DFT results

At the r²SCAN level, ordered Sn0.5Si0.5O2 (space group P2, No. 3) shows an E_f of -2.2 eV/atom.
At the GGA-PBE level, h-ScN (from an initial WZ structure) shows an E_f of -1.8 eV/atom. Experimentally, ScN (Fm-3m) has a formation enthalpy of -75 kcal/mol (298 K).